ZnBeTe2 [P-4m2] by DFT-r2SCAN -> κL along a at 300 K (BTE, r2SCAN) 21.24 W/mK, phonon thermal conductivity along b at 300 K from r²SCAN Boltzmann transport calculations 21.24 W/mK, lattice contribution to the c-axis thermal conductivity at 300 K from Boltzmann transport theory at the r2SCAN level 17.65 W/mK, phonon MFP at 50% of cumulative κL at 300 K from the Boltzmann transport equation with r2SCAN 109.3 nm, isotopically pure average lattice thermal conductivity at 300 K (r2SCAN, BTE) 21.99 W/mK, Γ_4ph/Γ_total of heat-carrying phonons (r2SCAN, 300 K) 11.1 %
CdP4 [P21/c] by r²SCAN+rVV10 -> κL along a at 300 K (BTE, r2SCAN) 0.97 W/mK, phonon thermal conductivity along b at 300 K from r²SCAN Boltzmann transport calculations 1.71 W/mK, lattice contribution to the c-axis thermal conductivity at 300 K from Boltzmann transport theory at the r2SCAN level 1.43 W/mK, phonon MFP at 50% of cumulative κL at 300 K from the Boltzmann transport equation with r2SCAN 3.7 nm, isotopically pure average lattice thermal conductivity at 300 K (r2SCAN, BTE) 1.37 W/mK, τ_4ph⁻¹/τ_tot⁻¹ for heat-carrying modes (r2SCAN-BTE, T = 300 K) 18.6 %
ZnAs2 [I4122] by r²SCAN+rVV10 -> κL along a at 300 K (BTE, r2SCAN) 4.10 W/mK, phonon thermal conductivity along b at 300 K from r²SCAN Boltzmann transport calculations 4.10 W/mK, lattice contribution to the c-axis thermal conductivity at 300 K from Boltzmann transport theory at the r2SCAN level 6.78 W/mK, phonon MFP at 50% of cumulative κL at 300 K from the Boltzmann transport equation with r2SCAN 58.7 nm, isotopically pure average lattice thermal conductivity at 300 K (r2SCAN, BTE) 5.04 W/mK, τ_4ph⁻¹/τ_tot⁻¹ for heat-carrying modes (r2SCAN-BTE, T = 300 K) 7.4 %
CaCdZn2O4 [I-42m] by DFT-r2SCAN -> κL along a at 300 K (BTE, r2SCAN) 11.32 W/mK, phonon thermal conductivity along b at 300 K from r²SCAN Boltzmann transport calculations 11.32 W/mK, lattice contribution to the c-axis thermal conductivity at 300 K from Boltzmann transport theory at the r2SCAN level 7.14 W/mK, phonon MFP at 50% of cumulative κL at 300 K from the Boltzmann transport equation with r2SCAN 35.9 nm, isotopically pure average lattice thermal conductivity at 300 K (r2SCAN, BTE) 10.25 W/mK, τ_4ph⁻¹/τ_tot⁻¹ for heat-carrying modes (r2SCAN-BTE, T = 300 K) 9.0 %